With r²SCAN, we obtain for Cs2AuRhF6 (No. 225) (at the lattice parameters of Cs2AgRhF6) a calculated electronic band gap of 1.2 eV.
Calculations on ordered Ta1.5Nb0.5O5 (No. 8) with HSE yield a calculated electronic band gap of 3.4 eV.
Calculations on K3BiAs6Se12 (No. 147) with GGA-PBEsol yield a calculated electronic band gap of 1.4 eV.
Calculations on Ni5B2 (Cmmm) (no spin) with HSE yield a calculated electronic band gap of 0.0 eV.